DFT results

[MACE-MPA-0 (machine-learned potential)] Au1 Sb1 Sn3 (P1), neutral Sn_i center, 30-atom cell, μi = μi(pure element): formation energy = 1.06 eV
[mBEEF] In1 K1 Te2 (I4/mcm), neutral Vac_K center, 32-atom cell, μi = μi(pure element) (remark: doubtful: it includes the strain energy of another functional's geometry): formation energy = 2.98 eV
[PBEsol] CdHgSe2 (I-42d), neutral Hg vacancy, 32-atom cell, from the pure elements: formation energy = 2.29 eV
[r2SCAN] Ga5 La1 Rh1 (P4/mmm), neutral La_i center, 28-atom cell, μi = μi(pure element): formation energy = -1.78 eV